With r2SCAN meta-GGA, we obtain for interstitial germanium in Ge (using measured cell parameters, net charge 0) (remark: such values missed their lab check; one k-point can split like atoms by about 0.3 eV) an initial-state Ge 2p binding-energy shift from the perfect crystal (mean over 2 atoms 6.4 Å from the defect's centre) of -0.15 eV.